Calculated properties

a-In–Ga–Zn–O with cation ratio In:Ga:Zn = 1:3:6, Ga atom (bonded to 4 O; 3.45 Å from the defect) at an O vacancy holding two H (charge 0; as two H on metals; the missing O was bonded to 1 Ga and 3 Zn; nearest metals Zn at 2.0 Å, Zn at 2.1 Å, Ga at 2.6 Å, Zn at 2.8 Å and Zn at 3.3 Å) by r2SCAN meta-GGA (remark: such values missed their lab check; a learned potential made the glass) => quadrupole coupling C_Q of ⁷¹Ga 22.8 MHz, field-gradient asymmetry η 0.22
isolated system of one neutral fluorine atom and one neutral iron atom, lowest electronic state found by scalar-relativistic r²SCAN => highest occupied orbital energy (0.4 Å apart) -5.05 eV, highest occupied orbital energy (0.45 Å apart) -4.90 eV, highest occupied orbital energy (0.5 Å apart) -4.93 eV, highest occupied orbital energy (0.6 Å apart) -4.89 eV, highest occupied orbital energy (0.7 Å apart) -4.71 eV, highest occupied orbital energy (0.8 Å apart) -4.42 eV
a-In–Ga–Zn–O with cation ratio In:Ga:Zn = 2:1:1, O atom (bonded to 1 In and 2 Ga; 3.81 Å from the defect) at an O vacancy holding two H (charge +2; as one H on metal and a hydroxyl; the missing O was bonded to 2 Ga and 1 Zn; nearest metals Ga at 1.8 Å, Ga at 1.9 Å, Zn at 2.1 Å, Ga at 2.5 Å and Ga at 3.7 Å) by r2SCAN meta-GGA (remark: not checked against measurements; a learned potential made the glass; without the cell's charged background, about 0.2 eV higher per unit of positive charge; with the core hole its sign may differ) => initial-state O 1s binding-energy shift (relative to its element's mean in the defect-free film) 0.46 eV, initial-state O 1s binding-energy shift (relative to the same atom without the defect) 0.24 eV
SiO2 on the {0001} faces of 4H-SiC, model's only Si atom bonded to three O and one H in the amorphous SiO2 in a stack by PBEsol on HSE06 geometries (remark: atoms' shifts narrowly missed their lab check; one small model of the interface; the frozen core made Si's shifts 12% too large in test molecules; includes this model's interface dipole) => initial-state Si 2p binding-energy shift (relative to the mean line inside the 4H-SiC) 0.18 eV
Bi adatom on free-standing monolayer InSe by dielectric-dependent range-separated hybrid r²SCAN (remark: the defect holds the carrier little better than the perfect sheet does; such values missed their lab check) => transition level above valence band (+2/+1) 0.14 eV, transition level below conduction band (+2/+1) 3.04 eV, transition level relative to the vacuum level (+2/+1) -6.80 eV
layered hexagonal (held flat) AlN with Sb on 16.7% of the cation sites, stress-free, one quasi-random Al40Sb8N48 cell by r²SCAN+rVV10 => mean Bader charge of Al 2.51 e, mean Bader charge of Sb 1.55 e, mean Bader charge of N -2.35 e
the gas-phase ligand exchange MoO2Cl2 + AlH3 → MoH(O)2Cl + AlH2Cl by ωB97M-V//ωB97X-D3(BJ) => Eckart tunneling factor at the highest transition state (100 °C) 1, Eckart tunneling factor at the highest transition state (200 °C) 1, Eckart tunneling factor at the highest transition state (300 °C) 1, Eckart tunneling factor at the highest transition state (400 °C) 1
gas-phase reaction CuCp(NH3) → CuCp + NH3 by ωB97M-V//PBE0-D3(BJ) (remark: this method missed its lab check) => bond dissociation enthalpy at 298 K 137.0 kJ/mol, Gibbs energy of reaction at 298 K and 1 bar 107 kJ/mol, Gibbs energy of reaction at 500 K and 1 bar 84 kJ/mol, Gibbs energy of reaction at 700 K and 1 bar 61 kJ/mol
CH3C(CH2)CH3* on Al-terminated RuAl(100) by rev-vdW-DF2 => zero-point energy change on adsorption -0.03 eV, net Bader charge on the adsorbate -1.47 e, work function change on adsorption (one adsorbate per 1.07 nm²) 0.54 eV, highest harmonic wavenumber of the adsorbate 2943 cm-1
C-type Dy2O3, carbon atom occupying an oxygen lattice site by DD-RSH-CAM => distance from the C atom to its nearest neighbour, O (charge +4) 1.28 Å, displacement of the C atom from the lattice site (charge +4) 2.23 Å, distance from the C atom to its nearest neighbour, O (charge +3) 1.40 Å, displacement of the C atom from the lattice site (charge +3) 2.18 Å, distance from the C atom to its nearest neighbour, O (charge +2) 1.34 Å, displacement of the C atom from the lattice site (charge +2) 1.24 Å
amorphous Al2O3 with 7.2 OH per nm², surface O atom (bonded to 2 Al, and to Ti of the adsorbate; 1.8 Å below the adsorbate-free surface's top heavy atom) beside intact adsorbed TiBr4, coverage 0.90 per nm² by HSE06 ΔSCF on r²SCAN+rVV10 geometries (remark: its lab check passed, but had no case like this; one small patch, and a learned potential made the glass; the surface is metastable, as it has a lower form; partly dissociated, with a bond stretched by over 18%; a bond of the surface opens) => core-level O 1s binding energy (from the vacuum level of the adsorbate-free surface, calibrated to one measured line) 535.52 eV, core-level O 1s binding-energy shift (relative to the substrate's own line) -0.48 eV
4H-SiC (P63mc), Sr on C's site, on the 2a site with 4 Si neighbours at a mean 1.89 Å by r2SCAN meta-GGA => Bader charge of the Sr atom (defect charge +5) 1.42 e, Bader charge of the Sr atom (defect charge +4) 1.28 e, Bader charge of the Sr atom (defect charge +3) 1.25 e, Bader charge of the Sr atom (defect charge +1) 1.16 e, Bader charge of the Sr atom (defect charge -1) 1.11 e